Relaxed structures from a DFT study of a Si dangling bond (backed by three O) near the interface of SiO2 on Si(001)

They can include metastable forms and reference structures, such as a clean host or a free molecule. Learned potentials proposed many of the starting structures, and made any amorphous part.

A reaction's end (FH7O87Si166), relaxed in HSE06:
261
Lattice="12.1738 0 0 0 12.1738 0 -0.3008 0.1299 29.8115" pbc="T T T"
O 0.969 8.336 0.01
O 5.986 6.09 0.112
Si 9.371 11.269 0.112
O 3.824 1.386 0.234
Si 2.465 8.959 0.393
O 10.438 10.125 0.491
Si 2.276 0.93 0.567
Si 4.495 5.572 0.633
Si 11.729 7.691 0.636
Si 7.132 10.577 0.638
Si 5.304 1.927 0.702
Si 7.47 6.632 0.683
Si 11.914 3.918 0.75
Si 9.567 3.304 0.908
O 9.87 0.34 0.994
Si 2.336 10.984 1.686
Si 3.527 7.355 1.817
Si 6.125 0.087 1.929
Si 7.214 8.602 1.939
Si 10.919 9.447 1.926
Si 1.125 2.446 1.962
Si 8.422 4.983 2.045
Si 12.108 5.883 1.986
Si 4.83 3.75 2.059
Si 9.666 1.408 2.218
Si 4.186 11.566 3.145
Si 5.332 8.021 3.236
Si 0.529 10.422 3.165
Si 2.932 3.154 3.313
Si 1.775 6.652 3.253
Si 9.051 9.103 3.331
Si 7.814 0.697 3.435
Si 11.589 1.787 3.446
Si 6.647 4.294 3.406
Si 10.257 5.568 3.389
Si 1.136 8.556 4.538
Si 3.555 1.229 4.551
Si 5.998 6.19 4.633
Si 4.761 9.812 4.626
Si 10.884 3.686 4.683
Si 2.374 4.93 4.715
Si 8.45 10.969 4.665
Si -0.04 12.115 4.717
Si 7.211 2.492 4.781
Si 9.661 7.355 4.758
Si 1.789 0.618 6.004
Si 5.338 1.842 6.008
Si 0.529 4.314 6.032
Si 4.21 5.54 6.029
Si 7.806 6.746 6.048
Si 11.533 7.98 6.011
Si 2.938 9.164 5.964
Si 6.603 10.376 6.003
Si 10.269 11.564 6.037
Si 9.072 3.083 6.065
Si 1.15 2.463 7.349
Si 9.675 1.238 7.38
Si 4.782 3.684 7.365
Si 8.434 4.912 7.396
Si -0.066 6.142 7.375
Si 3.574 7.363 7.366
Si 7.211 8.568 7.396
Si 10.886 9.764 7.405
Si 2.364 10.974 7.365
Si 5.992 12.203 7.363
Si 7.829 0.647 8.712
Si 11.501 1.866 8.72
Si 2.962 3.085 8.719
Si 6.606 4.28 8.737
Si 10.276 5.529 8.727
Si 1.759 6.733 8.729
Si 0.536 10.403 8.739
Si 4.178 11.58 8.728
Si 5.395 7.947 8.751
Si 9.049 9.152 8.753
Si -0.071 0.062 10.092
Si 3.565 1.252 10.068
Si 7.238 2.466 10.089
Si 10.904 3.699 10.079
Si 2.377 4.905 10.088
Si 5.992 6.099 10.109
Si 9.642 7.311 10.11
Si 1.126 8.556 10.069
Si 4.79 9.774 10.095
Si 8.441 11.007 10.075
Si 5.396 1.851 11.416
Si 9.07 3.108 11.436
Si 0.572 4.282 11.444
Si 11.481 7.932 11.429
Si 2.951 9.145 11.414
Si 6.617 10.406 11.433
Si 10.263 11.636 11.428
Si 1.748 0.668 11.454
Si 4.174 5.501 11.492
Si 7.822 6.682 11.48
Si 10.834 9.774 12.734
Si 2.334 10.968 12.736
Si 6.002 0.058 12.797
Si 9.684 1.305 12.793
Si 4.808 3.642 12.816
Si -0.03 6.107 12.777
Si 3.533 7.354 12.821
Si 7.196 8.557 12.75
Si 1.188 2.488 12.862
Si 8.454 4.866 12.885
Si 7.834 0.755 14.132
Si 5.38 7.988 14.119
Si 8.995 9.206 14.084
Si 0.502 10.326 14.054
Si 4.145 11.562 14.092
Si 11.499 1.907 14.184
Si 6.585 4.224 14.235
Si 10.363 5.513 14.153
Si 1.737 6.702 14.214
Si 3.05 3.019 14.252
Si 5.983 6.165 15.427
Si 9.729 7.408 15.393
Si 8.376 11.072 15.404
Si -0.096 12.151 15.382
Si 1.055 8.55 15.523
Si 4.776 9.791 15.501
Si 3.593 1.107 15.587
Si 10.931 3.718 15.61
Si 2.505 4.899 15.562
Si 7.155 2.401 15.714
Si 7.943 6.6 16.592
Si 6.438 10.935 16.731
Si 10.29 11.431 16.689
Si 1.783 0.101 16.764
Si 2.841 9.354 16.778
Si 8.892 3.57 16.856
Si 0.693 4.327 16.904
Si 4.318 5.577 16.948
Si 11.258 8.456 16.855
Si 5.539 1.056 16.958
O 8.298 5.08 17.081
O 10.74 9.95 17.215
O 2.345 10.827 17.271
H 4.806 4.345 17.635
O 0.403 5.771 17.59
O 7.831 7.644 17.837
H 10.048 0.139 17.861
O 3.086 8.406 18.096
O 6.865 10.165 18.128
O 1.268 0.772 18.151
O 1.065 3.347 18.155
O 9.215 3.126 18.399
O 11.348 7.835 18.362
Si 4.149 7.28 18.599
Si 11.717 6.345 18.828
Si 7.015 8.679 18.757
O 5.534 8.069 18.923
Si 1.586 2.086 19.013
O 10.376 5.47 18.979
Si 4.624 1.366 19.173
O 3.197 2.173 19.222
Si 9.665 4.155 19.576
O 4.372 12.044 19.8
O 3.757 6.587 20.015
O 7.841 8.816 20.136
O 5.634 2.148 20.172
O 0.411 6.325 20.165
O 0.776 1.972 20.411
O 8.408 4.643 20.437
O 10.747 3.394 20.464
F 2.128 10.995 20.526
O 6.073 5.707 20.81
Si 3.551 11.402 21.04
O 10.581 0.855 21.11
O 7.987 1.436 21.074
Si 11.527 2.181 21.148
O 8.72 11.123 21.102
Si 4.668 6.333 21.331
Si 6.551 2.026 21.497
Si 7.273 4.92 21.527
Si 8.141 9.663 21.475
Si 9.109 0.415 21.628
Si 0.617 6.898 21.652
O 1.927 7.8 21.744
O 4.277 10.119 21.652
O 6.749 3.503 22.116
O 5.029 7.68 22.139
O 11.455 7.715 22.074
O 3.346 0.318 22.215
H 1.898 8.643 22.246
O 3.979 5.218 22.278
O 6.761 9.744 22.294
O 9.241 8.984 22.422
Si 5.259 9.215 22.549
O 5.84 1.081 22.62
O 0.727 5.596 22.614
O 11.76 2.62 22.688
O 7.786 5.822 22.772
O 9.04 0.488 23.246
Si 4.325 1.143 23.205
O 3.869 2.68 23.156
O 9.981 4.563 23.186
Si 10.422 8.225 23.179
O 1.629 9.83 23.326
Si 3.86 4.236 23.548
H 1.814 10.762 23.464
H 0.702 9.714 23.572
Si 10.998 3.485 23.822
Si 8.976 5.641 23.847
O 9.776 7.027 24.055
O 5.007 9.4 24.145
Si 1.055 5.274 24.151
O 11.247 9.185 24.219
O 2.454 4.51 24.279
O 11.291 0.246 24.489
Si 9.828 0.923 24.575
O 5.033 4.516 24.636
O 4.224 0.473 24.685
O 10.07 2.509 24.711
O -0.087 4.268 24.722
O 1.095 6.647 24.992
O 1.674 12.074 24.974
O 4.8 7.049 25.136
O 8.434 5.126 25.27
Si 5.427 8.506 25.43
O 7.05 8.503 25.615
Si 0.199 12.188 25.647
Si 3.077 0.134 25.776
Si 4.947 5.604 25.831
Si 11.159 9.384 25.845
O 9.042 0.44 25.877
O 9.575 9.427 26.109
O -0.242 10.751 26.295
Si 1.111 7.362 26.438
O 2.249 8.509 26.476
O 0.302 1.326 26.617
O 11.861 8.133 26.605
Si 8.056 9.27 26.63
Si 7.765 5.076 26.732
O 6.289 5.721 26.707
O 3.261 11.01 26.707
O 2.905 1.408 26.76
O 3.691 5.219 26.752
O 4.794 9.005 26.838
O 7.45 10.759 26.825
O 7.479 3.557 27.184
Si 3.296 9.48 27.227
Si 8.276 12.102 27.183
Si 1.556 1.941 27.492
O 1.394 6.2 27.547
O 1.752 3.557 27.638
O 7.285 1.05 27.761
Si 2.49 5.012 27.799
O 8.721 5.889 27.759
O 8.16 8.476 28.029
Si 7.296 2.529 28.408
O 9.326 11.732 28.353
Si 8.736 7.16 28.795
O 2.998 9.387 28.816
O 1.279 1.221 28.913
O 5.901 2.608 29.241
H -0.165 4.28 29.151
H 6.041 10.49 29.21
O 3.171 5.195 29.258
O 10.263 7.436 29.325
O 8.559 2.827 29.359

A reaction's end (FH7O87Si166), relaxed in HSE06:
261
Lattice="12.1738 0 0 0 12.1738 0 -0.3008 0.1299 29.8115" pbc="T T T"
O 0.971 8.333 0.033
O 5.984 6.086 0.132
Si 9.372 11.265 0.141
O 3.821 1.379 0.254
Si 2.468 8.951 0.418
O 10.433 10.115 0.517
Si 2.268 0.93 0.572
Si 5.301 1.915 0.724
Si 4.495 5.566 0.653
Si 7.471 6.631 0.693
Si 11.729 7.688 0.654
Si 7.131 10.574 0.659
Si 11.913 3.913 0.768
Si 9.567 3.3 0.925
O 9.873 0.33 1.031
Si 2.331 10.983 1.699
Si 3.525 7.346 1.842
Si 10.917 9.439 1.95
Si 6.121 0.079 1.954
Si 1.121 2.439 1.98
Si 12.105 5.878 2.004
Si 7.213 8.597 1.957
Si 4.829 3.742 2.078
Si 8.421 4.981 2.059
Si 9.662 1.408 2.243
Si 0.527 10.418 3.184
Si 4.179 11.559 3.164
Si 2.929 3.147 3.33
Si 1.772 6.645 3.274
Si 5.331 8.015 3.257
Si 6.647 4.29 3.423
Si 10.255 5.563 3.406
Si 9.047 9.096 3.352
Si 7.81 0.692 3.458
Si 11.586 1.785 3.468
Si 3.551 1.223 4.571
Si 1.133 8.55 4.558
Si 4.755 9.806 4.645
Si 10.881 3.684 4.704
Si 2.37 4.922 4.734
Si 5.996 6.183 4.654
Si 8.447 10.964 4.686
Si -0.045 12.11 4.736
Si 7.207 2.488 4.802
Si 9.657 7.348 4.779
Si 1.784 0.612 6.024
Si 5.334 1.836 6.028
Si 4.206 5.532 6.049
Si 11.529 7.974 6.031
Si 2.934 9.156 5.985
Si 6.598 10.37 6.022
Si 9.069 3.077 6.086
Si 0.525 4.309 6.054
Si 7.803 6.738 6.069
Si 10.266 11.557 6.058
Si 9.672 1.232 7.4
Si 1.145 2.456 7.37
Si 4.778 3.677 7.386
Si 8.431 4.905 7.418
Si -0.07 6.136 7.396
Si 3.57 7.354 7.386
Si 7.206 8.561 7.417
Si 10.882 9.757 7.426
Si 2.357 10.967 7.384
Si 5.986 12.196 7.383
Si 7.824 0.639 8.731
Si 11.497 1.859 8.742
Si 2.957 3.077 8.739
Si 10.273 5.521 8.749
Si 4.17 11.573 8.746
Si 6.601 4.271 8.758
Si 1.754 6.726 8.751
Si 5.39 7.938 8.771
Si 9.045 9.144 8.775
Si 0.532 10.395 8.761
Si -0.076 0.055 10.114
Si 3.558 1.243 10.089
Si 7.234 2.457 10.108
Si 10.9 3.691 10.103
Si 2.372 4.896 10.108
Si 5.987 6.09 10.13
Si 9.637 7.302 10.133
Si 1.121 8.548 10.092
Si 4.78 9.766 10.112
Si 8.437 11 10.096
Si 5.39 1.844 11.435
Si 2.946 9.136 11.438
Si 6.607 10.398 11.446
Si 1.742 0.658 11.478
Si 9.065 3.096 11.456
Si 0.569 4.272 11.467
Si 4.167 5.493 11.512
Si 7.817 6.671 11.502
Si 11.477 7.921 11.453
Si 10.26 11.629 11.452
Si 9.682 1.299 12.82
Si 4.802 3.634 12.835
Si -0.033 6.096 12.802
Si 3.525 7.343 12.845
Si 7.182 8.549 12.762
Si 10.83 9.766 12.754
Si 2.327 10.957 12.762
Si 5.997 12.223 12.812
Si 1.184 2.478 12.887
Si 8.448 4.851 12.906
Si 7.824 0.745 14.149
Si 5.374 7.977 14.14
Si 8.979 9.201 14.088
Si 0.497 10.31 14.082
Si 4.144 11.553 14.111
Si 11.497 1.902 14.215
Si 10.358 5.495 14.174
Si 1.732 6.691 14.245
Si 3.049 3.008 14.275
Si 6.576 4.215 14.257
Si 9.709 7.4 15.383
Si 8.367 11.062 15.42
Si -0.1 12.14 15.406
Si 5.979 6.157 15.453
Si 4.771 9.782 15.518
Si 3.597 1.097 15.61
Si 2.505 4.884 15.591
Si 1.044 8.535 15.56
Si 7.14 2.386 15.732
Si 10.931 3.711 15.651
Si 7.944 6.588 16.611
Si 10.281 11.418 16.706
Si 1.787 0.091 16.777
Si 2.839 9.346 16.798
Si 6.436 10.916 16.755
Si 8.875 3.55 16.871
Si 0.701 4.324 16.948
Si 11.222 8.436 16.856
Si 5.536 1.034 16.996
Si 4.32 5.56 16.977
O 8.293 5.065 17.096
O 10.72 9.934 17.224
O 2.352 10.822 17.3
O 0.449 5.775 17.633
H 4.812 4.327 17.661
H 10.039 0.123 17.882
O 7.846 7.628 17.861
O 3.119 8.405 18.113
O 6.868 10.144 18.15
O 1.279 0.769 18.169
O 1.067 3.348 18.215
O 11.215 7.761 18.331
O 9.16 3.081 18.416
Si 4.162 7.268 18.623
Si 11.69 6.322 18.834
Si 7.031 8.66 18.784
O 10.398 5.375 18.944
Si 1.601 2.077 19.038
O 5.553 8.042 18.953
Si 4.633 1.328 19.227
O 3.207 2.152 19.274
Si 9.653 4.105 19.578
F 0.761 9.343 19.697
O 4.352 12.011 19.859
H 1.197 10.137 19.986
O 3.743 6.618 20.058
O 5.651 2.089 20.232
O 0.352 6.349 20.192
O 7.851 8.804 20.166
O 0.785 1.888 20.445
O 10.743 3.331 20.449
O 8.43 4.647 20.453
O 1.949 11.234 20.73
O 6.088 5.727 20.815
H 1.382 12.001 20.861
O 8.041 1.458 21.116
O 8.713 11.122 21.124
Si 3.516 11.464 21.14
O 10.618 0.811 21.172
Si 11.53 2.159 21.179
H 1.832 8.568 21.241
Si 4.683 6.339 21.352
Si 6.596 2.028 21.544
Si 7.288 4.937 21.534
Si 8.093 9.677 21.502
Si 9.126 0.397 21.673
Si 0.496 6.916 21.69
O 4.11 10.081 21.688
O 1.772 7.875 21.903
O 6.761 3.523 22.119
O 11.277 7.645 22.06
O 5.017 7.693 22.161
O 6.656 9.825 22.217
O 3.46 0.394 22.298
O 4.008 5.221 22.3
O 9.128 9.006 22.525
Si 5.191 9.239 22.553
O 5.944 1.108 22.72
O 11.776 2.655 22.695
O 0.717 5.639 22.655
O 7.792 5.833 22.783
O 3.956 2.704 23.245
O 9.99 4.587 23.222
Si 10.351 8.238 23.223
O 9.054 0.463 23.288
Si 4.432 1.177 23.311
Si 3.895 4.264 23.591
Si 11.008 3.503 23.844
Si 8.962 5.649 23.882
O 9.725 7.045 24.128
Si 1.069 5.29 24.181
O 11.242 9.172 24.21
O 4.994 9.429 24.157
O 2.467 4.52 24.28
O 11.341 0.267 24.466
Si 9.871 0.917 24.597
O 10.084 2.51 24.714
O -0.07 4.275 24.745
O 5.058 4.569 24.678
O 4.307 0.48 24.771
O 1.128 6.65 25.032
O 1.737 12.038 24.977
O 4.806 7.087 25.159
O 8.4 5.104 25.286
Si 5.438 8.542 25.444
O 7.061 8.54 25.608
Si 0.255 12.174 25.616
Si 3.11 0.131 25.809
Si 11.181 9.391 25.822
O 9.111 0.438 25.915
Si 4.954 5.652 25.872
O 9.598 9.443 26.124
O -0.219 10.756 26.275
Si 1.125 7.38 26.468
O 2.269 8.525 26.496
O 0.338 1.317 26.595
O 11.877 8.149 26.612
Si 8.079 9.284 26.633
O 2.927 1.418 26.778
Si 7.754 5.088 26.759
O 3.69 5.258 26.776
O 6.293 5.77 26.752
O 7.475 10.774 26.837
O 3.28 11.026 26.772
O 4.815 9.03 26.859
O 7.445 3.577 27.218
Si 8.309 12.109 27.201
Si 3.315 9.489 27.262
Si 1.567 1.947 27.489
O 1.757 3.568 27.635
O 1.398 6.222 27.587
O 7.307 1.06 27.756
Si 2.489 5.024 27.82
O 8.736 5.888 27.772
O 8.166 8.475 28.025
Si 7.295 2.528 28.426
O 9.336 11.739 28.389
Si 8.74 7.164 28.802
O 3.015 9.368 28.849
O 1.277 1.241 28.917
H -0.164 4.274 29.17
H 6.044 10.489 29.228
O 5.904 2.585 29.265
O 3.171 5.183 29.281
O 10.264 7.439 29.343
O 8.563 2.825 29.373
